DFT results

| crystal | symmetry | case | functional | remark | result |
|---|---|---|---|---|---|
| amorphous phase of InGaZnO₄ (3 K/ps quench) | - | O atom (neighbours Ga at 1.77 Å (which has 3 O), Ga at 1.83 Å (4 O), Zn at 2.08 Å (5 O); 3.12 Å from the defect) at an O vacancy (charge +2; the missing O was bonded to 1 In, 1 Ga and 1 Zn; nearest metals In at 2.1 Å, Ga at 2.4 Å, Zn at 2.7 Å, Ga at 3.6 Å and Ga at 3.7 Å) | HSE06 ΔSCF on r2SCAN geometries | not checked against measurements; a learned potential made the glass; includes a lasting rearrangement of the glass; without the cell's charged background, about 0.2 eV higher per unit of positive charge | ΔBE(O 1s) relative to the O mean in the defect-free film 1.30 eV |
| amorphous In-Zn oxide (In:Zn = 5:1) | - | O atom (neighbours Zn at 2.00 Å (which has 4 O), In at 2.03 Å (5 O), In at 2.23 Å (6 O), In at 2.39 Å (6 O); 2.11 Å from the defect) at an O vacancy (charge +2; the missing O was bonded to 4 In; nearest metals In at 1.8 Å, In at 2.4 Å, In at 2.9 Å, In at 3.0 Å and Zn at 3.2 Å) | r2SCAN ΔSCF | not checked against measurements; a learned potential made the glass; without the cell's charged background, about 0.2 eV higher per unit of positive charge | ΔBE(O 1s) relative to the O mean in the defect-free film 0.28 eV |
| a-In–Ga–Zn–O with cation ratio In:Ga:Zn = 1:4:1 | - | O atom (neighbours Ga at 1.84 Å (which has 4 O), Zn at 2.04 Å (5 O), Ga at 2.18 Å (5 O), In at 2.27 Å (6 O)), pristine, quenched model 5 | r2SCAN ΔSCF | not checked against measurements; a learned potential made the glass | ΔBE(O 1s) relative to the O mean in the defect-free film -0.54 eV |
| rhombohedral lanthanum aluminium oxide | R3̄c | (F_O + V_Al) complex, charge -2, atom: O with 1 Al at 1.81 Å and 4 La at 2.39 to 2.75 Å, 2.1 Å from the defect | HSE06 ΔSCF on r2SCAN geometries | such values missed their lab check | change in oxygen 1s binding energy from its perfect-crystal value -1.11 eV |
| amorphous Al2O3 on amorphous In3GaZn2O8 | - | O atom (bonded to 1 Al at 1.87 Å, 1 Zn at 1.93 Å and 1 In at 2.11 Å; 2.1 Å from the defect's centre; 0.6 Å into the amorphous In3GaZn2O8 from the interface) at an In vacancy with added H (charge +1; spin moment 1 μB; 1.6 Å into the amorphous In3GaZn2O8 from the interface) in a stack | r2SCAN ΔSCF on HSE06 geometries | atoms' shifts narrowly missed their lab check; one small model of the interface; the mean of any spin-split line; the passivant doesn't stay bonded at the defect | XPS binding-energy shift of O 1s from the same atom's defect-free value -0.24 eV |
| amorphous ZrO2 between Pt(111) electrodes | - | O atom (bonded to 1 Pt at 2.05 Å and 2 Zr at 2.07 to 2.14 Å; 2.1 Å into the amorphous ZrO2 from the electrode's outer plane) in a stack | PBEsol ΔSCF on r2SCAN geometries | atoms' shifts narrowly missed their lab check; one small model of the interface; the shift's zero is unsure by a few tenths of an eV | ΔEB(O 1s) relative to the a-ZrO₂ average taken 3–5.5 Å from the metal electrode 0.10 eV; O 1s binding energy shift due to initial-state effects, relative to the mean over O atoms in the amorphous ZrO₂ lying 3 to 5.5 Å from the metal 0.50 eV; electronic relaxation contribution to the O 1s BE shift vs. the average over oxygen atoms 3 to 5.5 Å from the metal in amorphous ZrO₂ -0.40 eV |
| all-amorphous Al₂O₃-on-InGa₃Zn₂O₈ stack | - | O atom (bonded to 2 Ga at 1.84 to 1.93 Å and 1 In at 2.16 Å; 1.5 Å from the defect's centre; 6.6 Å into the amorphous InGa3Zn2O8 from the interface) at an O vacancy (charge +2; 6.5 Å into the amorphous InGa3Zn2O8 from the interface) in a stack | HSE06 ΔSCF | atoms' shifts narrowly missed their lab check; one small model of the interface; includes a wider rearrangement of the stack; atoms move off their sites | XPS binding-energy shift of O 1s from the same atom's defect-free value 0.57 eV |
| all-amorphous HfO₂-on-In₃GaZn₂O₈ stack | - | O atom (bonded to 3 Hf at 2.03 to 2.14 Å; 2.7 Å from the defect's centre; 4.0 Å into the amorphous HfO2 from the interface) at interstitial O (charge -2; 2.7 Å into the amorphous HfO2 from the interface) in a stack | PBEsol ΔSCF on HSE06 geometries | atoms' shifts narrowly missed their lab check; one small model of the interface; includes a wider rearrangement of the stack; atoms move off their sites | XPS binding-energy shift of O 1s from the same atom's defect-free value -0.91 eV; O 1s initial-state shift referenced to the same atom without the defect -0.87 eV; final-state relaxation contribution to the O 1s BE shift vs. the same atom with no defect -0.04 eV |